According to DFT (LDA), a (010)-oriented AlPt₅ surface in No. 65 (17.5 Å slab) has a vacuum work function of 5.8 eV. At the DFT-PBEsol level, Y substituting for Ba in Cu₂BaO₂ in No. 141 (substituted fraction x = 1/6) (remark: doubtful: it includes the strain energy of another functional's geometry) shows a substitutional energy of -0.2 eV. According to r²SCAN+rVV10, Au₂La₃As₄ in No. 12 has a calculated band gap of 0.0 eV. At the HISS level, the (10-10) surface of K2NaBi in P63/mmc (4.9 Å film) shows a calculated band gap of 0.5 eV.